Calculated properties

At the HSE06+BSE level, delafossite CuAlO2 (R-3m) (+1.6% axial strain along [11-20] at fixed cross-section) shows a lowest optically allowed excitonic transition energy of 3.577 eV and a RI at 589 nm (incl. excitons) of 2.461.